Compound & Space group & Case & Functional & Remark & Work function Φ [eV] & experiment \\
\hline
Y$_5$InTe$_4$ & - & (001) surface slab, thickness ≈ 9 Å, indices referred to the ordered cell, Ga substituted for the outermost In & DFT-HSE06 & - & 3.04 & - \\
tetragonal MgLaIrGe$_2$(100) surface & I$\bar{4}$m2 & 10.4 Å thin film & DFT-HSE06 & - & 3.68 & - \\
hexagonal cobalt monosulfide(10$\bar{1}$0) surface & - & 11.4 Å thin film & r2SCAN+rVV10 & - & 5.33 & CoS (P63/mmc): work function 4.21 eV (powder, UPS) \\
monoclinic TiNb$_2$C$_2$(110) surface & C2/c & 8.9 Å thin film & DFT-r2SCAN & - & 3.54 & - \\
orthorhombic SrPtGa$_3$(100) surface & Cmcm & 12.6 Å thin film & r2SCAN+SOC & - & 3.91 & - \\
BaMg5Pt2 & Immm & (010) surface, 12.2 Å film & r2SCAN+SOC & - & 3.15 & - \\
TaVCrC2 & R3m & (11-20) surface, 8.9 Å film & DFT-r2SCAN & doubtful & 3.90 & - \\
tetragonal Rh$_5$AgIn$_4$(101) surface & P4/mmm & 6.2 Å thin film & DFT-PBEsol & - & 4.13 & - \\
MgLa2P2 & P4/mbm & (101) surface, 10.6 Å film & optB86b-vdW & - & 3.24 & - \\
tetragonal LaRh$_2$Si$_2$(100) surface & I4/mmm & 8.2 Å thin film & N12 & - & 3.68 & - \\
tetragonal Ti$_2$SiAsTe$_2$ & P$\bar{4}$m2 & ultrathin sheet, 2L & r2SCAN+D3(BJ) & doubtful & 4.78 & - \\
LaIr2GeSi & I4mm & (100) surface, 8.3 Å film & vdW-DF3-opt2 & - & 4.23 & - \\
Mg$_3$RhCu$_2$ & - & (110) surface slab, approx. thickness 9 Å, Zn instead of the outermost Mg & DFT-PBEsol & - & 4.56 & - \\
monoclinic Au$_3$Ag$_4$Sn$_2$(001) surface & C2/m & 16.7 Å thin film & DFT-HSE06 & - & 4.52 & - \\
rhombohedral Ni$_3$Sn$_2$(10$\bar{1}$1) surface & R$\bar{3}$m & 13.2 Å thin film & HISS & - & 4.53 & - \\
La4Sc & - & (110) film, about 8 Å thick ({100} on the underlying cubic axes) & HISS & - & 2.84 & - \\
cubic MgRh$_2$Si(110) surface & Fm$\bar{3}$m & 10.5 Å thin film & DFT-PBEsol & - & 4.42 & - \\
tetragonal CaNi$_2$Cu$_4$(101) surface & I4/mmm & 3.8 Å thin film & DFT-PBEsol & - & 4.85 & - \\
monoclinic WCr$_5$(110) surface & C2/m & 11.0 Å thin film & DFT-PBEsol & - & 4.24 & - \\
MoCo3Si5 & P3m1 & (11-20) surface, 5.7 Å film & DFT-r2SCAN & - & 4.80 & - \\
orthorhombic RhCoCuAl$_3$(010) surface & Amm2 & 10.4 Å thin film & DFT-PBEsol & - & 4.81 & - \\
triclinic Ti$_5$Mo(001) surface & P$\bar{1}$ & 19.8 Å thin film & DFT-r2SCAN & - & 4.29 & - \\
hexagonal ScPtSn(11$\bar{2}$0) surface & P6$_3$mc & 9.0 Å thin film & r2SCAN+SOC & - & 4.37 & - \\
monoclinic Hf$_2$PtAu(100) surface & P2$_1$/m & 10.2 Å thin film & DFT (LDA) & - & 3.70 & - \\
Zr4AgZn & P4/mmm & (110) surface, 6.9 Å film & DFT-r2SCAN & - & 4.01 & - \\
monoclinic W$_3$Al$_8$(100) surface & C2/m & 4.5 Å thin film & EV93 & - & 3.78 & - \\
cubic MgRhCuSn(110) surface & F$\bar{4}$3m & 8.9 Å thin film & r2SCAN+SOC & - & 4.08 & - \\
tetragonal Pt$_4$Cu(100) surface & I4/m & 9.1 Å thin film & DFT-r2SCAN & - & 5.22 & - \\
monoclinic MoReS$_3$Se & P2/m & ultrathin sheet, 4L & r2SCAN+D3(BJ) & - & 4.37 & - \\
orthorhombic Zr$_5$TiZn$_6$(010) surface & Cmmm & 20.7 Å thin film & r2SCAN+rVV10 & - & 4.03 & - \\
tetragonal MgScZr$_2$(110) surface & P4mm & 8.9 Å thin film & DFT-PBEsol & - & 3.63 & - \\
hexagonal TiCu$_2$Al(10$\bar{1}$0) surface & P6$_3$/mmc & 3.5 Å thin film & DFT-HSE06 & - & 3.64 & - \\